Formula	System	Functional	Remark	Result
Ga2O3 with an amorphous structure	O atom (bonded to 3 Ga; 2.23 Å from the defect) at interstitial H (charge -1; as H on metal; nearest metals Ga at 1.5 Å, Ga at 2.6 Å, Ga at 2.6 Å, Ga at 2.7 Å and Ga at 3.4 Å)	LAK on r2SCAN geometries	such values missed their lab check; a learned potential made the glass; usually not the lowest form at this charge	nuclear quadrupole coupling constant C_Q of ¹⁷O 4.74 MHz
amorphous ternary oxide containing gallium and zinc in a mole ratio of 2 to 1	O atom (bonded to 2 Ga; 3.20 Å from the defect) at an O vacancy holding one H (charge +1; as H on metal; the missing O was bonded to 3 Ga; nearest metals Ga at 1.8 Å, Ga at 1.9 Å, Ga at 2.9 Å, Ga at 3.5 Å and Zn at 3.5 Å)	r2SCAN	such values missed their lab check; a learned potential made the glass	nuclear quadrupole coupling constant C_Q of ¹⁷O 4.98 MHz; asymmetry parameter η of the electric field gradient tensor 0.67
amorphous ternary oxide containing indium and gallium in a mole ratio of 1 to 1	O atom (bonded to 4 Ga; 2.84 Å from the defect) at an O vacancy holding one H (charge +1; as H on metal; the missing O was bonded to 1 In and 2 Ga; nearest metals Ga at 1.9 Å, Ga at 1.9 Å, In at 2.4 Å, In at 3.4 Å and Ga at 3.5 Å)	LAK on r2SCAN geometries	such values missed their lab check; a learned potential made the glass	nuclear quadrupole coupling constant C_Q of ¹⁷O 3.82 MHz
amorphous mixed oxide of indium, gallium and zinc in the atomic proportions 1:4:1	O atom (bonded to 1 In and 2 Ga; 3.76 Å from the defect) at an O vacancy (charge +2; the missing O was bonded to 1 In and 2 Ga; nearest metals In at 1.8 Å, Ga at 2.2 Å, Ga at 2.5 Å, In at 3.2 Å and Ga at 3.5 Å)	LAK on r2SCAN geometries	such values missed their lab check; a learned potential made the glass; includes a lasting rearrangement of the glass	nuclear quadrupole coupling constant C_Q of ¹⁷O 5.72 MHz
amorphous mixed oxide of indium, gallium and zinc in the atomic proportions 2:1:3	O atom (bonded to 2 In and 1 Zn; 1.84 Å from the defect) at interstitial H (charge +1; as a hydroxyl; nearest metals Zn at 2.3 Å, Ga at 2.5 Å, Ga at 2.6 Å, In at 2.6 Å and In at 2.9 Å)	LAK on r2SCAN geometries	such values missed their lab check; a learned potential made the glass; the sign means little, as η is near 1	nuclear quadrupole coupling constant C_Q of ¹⁷O -3.75 MHz
amorphous InGaZnO4 quenched at 3 K/ps	O atom (bonded to 2 In and 1 Zn; 3.56 Å from the defect) at an O vacancy with one H 3.7 Å away (charge -1; as H on metal; the missing O was bonded to 1 In, 1 Ga and 2 Zn; the metals nearest to the vacant site are Ga at 1.2 Å, Ga at 1.7 Å, Ga at 2.8 Å, Zn at 3.0 Å and In at 3.3 Å)	LAK on r2SCAN geometries	such values missed their lab check; a learned potential made the glass; it may ionize in a larger cell; metals trap two of the electrons, and in HSE06 such forms are almost never as stable as charge +1	nuclear quadrupole coupling constant C_Q of ¹⁷O 4.11 MHz
amorphous ternary oxide containing gallium and zinc in a mole ratio of 1 to 5	O atom (bonded to 1 Ga and 3 Zn; to 1 Ga and 2 Zn without the defect; 2.50 Å from the defect) at an O vacancy holding two H (charge +2; as one H on metal and a hydroxyl; the missing O was bonded to 1 Ga and 3 Zn; nearest metals Ga at 1.7 Å, Zn at 2.1 Å, Zn at 2.1 Å, Zn at 2.3 Å and Zn at 3.4 Å)	HSE06 on r2SCAN geometries	such values missed their lab check; a learned potential made the glass	nuclear quadrupole coupling constant C_Q of ¹⁷O -3.49 MHz
amorphous mixed oxide of indium, gallium and zinc in the atomic proportions 2:3:1	O atom (bonded to 3 Ga and 1 Zn at 1.87 to 2.50 Å), quenched sample no. 4, free of defects	r2SCAN	such values missed their lab check; a learned potential made the glass	nuclear quadrupole coupling constant C_Q of ¹⁷O 4.52 MHz; asymmetry parameter η of the electric field gradient tensor 0.39